First-principles data

1. Ti-Ta-Al compound Ti2TaAl5 (Pmmm): GGA-PBEsol mean atomic volume 16 A^3/atom